Hf3Zr2MnGaSb2 (space group Amm2), spins alternating (100) planes
functional: HSE06
theoretical band-gap energy: 0.00 eV

As2S2Se (space group R3m)
functional: HSE06+D3(BJ)
theoretical band-gap energy: 1.03 eV
measured: As2S2Se (amorphous): optical gap 1.79 eV (298 K, photon energy where absorption coefficient is about 8 cm-1, optical transmission)

FeNiAs (space group P-62m)
functional: TM
theoretical band-gap energy: 0.00 eV

MgCdZnHgTe4 (space group Pmm2), +2% uniaxial strain along [010]
functional: PBEsol
theoretical band-gap energy: 0.65 eV

Pb3HgS2Se2 (space group R3m)
functional: GW (G₀W₀@r²SCAN)
theoretical band-gap energy: 1.24 eV

SnO2 (space group R-3m)
functional: rev-vdW-DF2
theoretical band-gap energy: 1.56 eV
measured: SnO2 (P42/mnm): band gap 3.62 eV (300 K)

YV2Ru3 (space group P4/mmm)
functional: MS-B86bl
theoretical band-gap energy: 0.00 eV

NdY2O4Cl (space group P4/mmm)
functional: HSE06
theoretical band-gap energy: 2.57 eV

GeZr3O8 (space group P-4m2)
functional: HSE06
theoretical band-gap energy: 2.49 eV

La2PdGa3 (space group Fmmm)
functional: vdW-DF-C09
theoretical band-gap energy: 0.00 eV

In2Ga2STe5 (space group Cm), +4.5% biaxial strain in the (100) plane
functional: HSE06
theoretical band-gap energy: 0.71 eV

β-molybdenum monoboride, -0.8% uniaxial strain along [010]
functional: HSE06
theoretical band-gap energy: 0.00 eV
measured: unstrained MoB (β, Cmcm): band gap 0 eV (metallic, no gap)

Sn3Te (space group P4/mmm)
functional: HSEsol
theoretical band-gap energy: 0.00 eV

SrHg2Ga2 (space group P4/nmm), +1% biaxial strain in the (110) plane
functional: r2SCAN
theoretical band-gap energy: 0.00 eV

Ti2Ir7 (space group Fmmm)
functional: BEEF-vdW
theoretical band-gap energy: 0.00 eV

Li2HgSiSe4 (space group Aem2)
functional: PBEsol
theoretical band-gap energy: 1.69 eV